With r²SCAN, we obtain for CuScTiS4 (space group Imma, #74) a mean Bader atomic volume of copper of 13.8 Å³, a mean Bader atomic volume of scandium of 9.8 Å³, a mean Bader atomic volume of titanium of 9.0 Å³ and a mean Bader atomic volume of sulfur of 24.9 Å³.

Calculations on Zr5TaZn4 (space group P4/mmm, #123) with r²SCAN yield a B0 of 116 GPa.

Calculations on K2CdSnCl6 (space group R3) with r2SCAN+rVV10 yield an E(VB) − E(VB−1) of 1.70 eV.

Calculations on Cs2OsCl4F2 (space group I4/mmm) with r2SCAN+rVV10 shifted to the HSE06 gap yield a theoretical optical absorption onset relative to Eg of 1.13 eV, a photon energy at which the direct absorption coefficient reaches 10 μm⁻¹ of 4.89 eV, a direct absorption coefficient at 589 nm of 0.00 per μm and an ideal solar cell efficiency η (thickness L = 0.5 μm, direct absorption) of 1.1 %.